Calculated properties

With DFT-r2SCAN, we obtain for ThIr3B2 (#191) a CIELAB lightness L* of 79, a colour parameter a* of -1, a CIE 1976 b* coordinate of 7 and a C* value in CIELAB color space of 7.

With DFT-r2SCAN, we obtain for Sc3BSb (#221) a CIELAB lightness L* of 71, a colour parameter a* of 6, a CIE 1976 b* coordinate of -1 and a C* value in CIELAB color space of 6.

Calculations on Zr4NiZn (I422) with DFT-r2SCAN yield a CIELAB lightness L* of 80, a colour parameter a* of 3, a CIE 1976 b* coordinate of 1 and a C* value in CIELAB color space of 4.

With DFT-r2SCAN, we obtain for CuAl (Cmcm) a CIELAB lightness L* of 83, a colour parameter a* of 2, a CIE 1976 b* coordinate of 1 and a C* value in CIELAB color space of 2.

Calculations on Mg2Ag3 (I4/mmm) with DFT-r2SCAN yield a CIELAB lightness L* of 89, a colour parameter a* of 3, a CIE 1976 b* coordinate of 4 and a C* value in CIELAB color space of 5.

With DFT-r2SCAN, we obtain for V3Mn2Fe (P4/mmm) a CIELAB lightness L* of 75, a colour parameter a* of 0.00, a CIE 1976 b* coordinate of 0.00 and a C* value in CIELAB color space of 0.00.

Calculations on Ca2Zn2Ge (C2/m) with DFT-r2SCAN yield a CIELAB lightness L* of 75, a colour parameter a* of 2, a CIE 1976 b* coordinate of -2 and a C* value in CIELAB color space of 3.

With DFT-r2SCAN, we obtain for Y2Ga3Al2 (Cmcm) a CIELAB lightness L* of 82, a colour parameter a* of -1, a CIE 1976 b* coordinate of 0.00 and a C* value in CIELAB color space of 1.

Calculations on Sc3NiIr2Sn3 (P-62m) with DFT-r2SCAN yield a CIELAB lightness L* of 74, a colour parameter a* of 3, a CIE 1976 b* coordinate of 0.00 and a C* value in CIELAB color space of 3.

With DFT-r2SCAN, we obtain for PdAu4Zn3 (#139) a CIELAB lightness L* of 85, a colour parameter a* of 5, a CIE 1976 b* coordinate of 9 and a C* value in CIELAB color space of 10.

With DFT-r2SCAN, we obtain for Mg6Zn2Al (Immm) a CIELAB lightness L* of 94, a colour parameter a* of 0.00, a CIE 1976 b* coordinate of 0.00 and a C* value in CIELAB color space of 0.00.

Calculations on LaY2AcSe4 (#10) with r²SCAN+rVV10 yield a CIELAB lightness L* of 74, a colour parameter a* of 2, a CIE 1976 b* coordinate of 50 and a C* value in CIELAB color space of 50.

Calculations on Mg2Ni3Rh (P63/mmc) with DFT-r2SCAN yield a CIELAB lightness L* of 82, a colour parameter a* of 0.00, a CIE 1976 b* coordinate of 1 and a C* value in CIELAB color space of 1.

With DFT-r2SCAN, we obtain for La2Zn5Si3 (P-4m2) a CIELAB lightness L* of 84, a colour parameter a* of 1, a CIE 1976 b* coordinate of 1 and a C* value in CIELAB color space of 1.

With DFT-r2SCAN, we obtain for BaPt2Ga4 (#71) a CIELAB lightness L* of 79, a colour parameter a* of 2, a CIE 1976 b* coordinate of 14 and a C* value in CIELAB color space of 14.

With DFT-r2SCAN, we obtain for NiPtZn2 (#59) a CIELAB lightness L* of 80, a colour parameter a* of -1, a CIE 1976 b* coordinate of 2 and a C* value in CIELAB color space of 2.

Calculations on CuPtPSe2 (#36) with DFT-r2SCAN yield a CIELAB lightness L* of 75, a colour parameter a* of -2, a CIE 1976 b* coordinate of 6 and a C* value in CIELAB color space of 6.

Calculations on LaMg4Cu (#189) with DFT-r2SCAN yield a CIELAB lightness L* of 85, a colour parameter a* of -2, a CIE 1976 b* coordinate of 7 and a C* value in CIELAB color space of 7.

Calculations on Rh2HfGa (I4/mmm) with DFT-r2SCAN yield a CIELAB lightness L* of 73, a colour parameter a* of 0.00, a CIE 1976 b* coordinate of -1 and a C* value in CIELAB color space of 1.

With DFT-r2SCAN, we obtain for LiYPt2Ge2 (P-3m1) a CIELAB lightness L* of 78, a colour parameter a* of 8, a CIE 1976 b* coordinate of 18 and a C* value in CIELAB color space of 20.

Calculations on ordered Y3PtSe1.5S0.5 (#12) with DFT-r2SCAN yield a CIELAB lightness L* of 57, a colour parameter a* of -7, a CIE 1976 b* coordinate of 0.00 and a C* value in CIELAB color space of 7.

Calculations on BaAg2 (I41/amd) with DFT-r2SCAN yield a CIELAB lightness L* of 85, a colour parameter a* of -4, a CIE 1976 b* coordinate of 14 and a C* value in CIELAB color space of 15.

Calculations on Ca2MgRh4Ge3 (P-4m2) with DFT-r2SCAN yield a CIELAB lightness L* of 80, a colour parameter a* of 1, a CIE 1976 b* coordinate of 2 and a C* value in CIELAB color space of 3.

Calculations on SnBi2Se (#11) with r²SCAN+rVV10 yield a CIELAB lightness L* of 78, a colour parameter a* of 1, a CIE 1976 b* coordinate of 1 and a C* value in CIELAB color space of 1.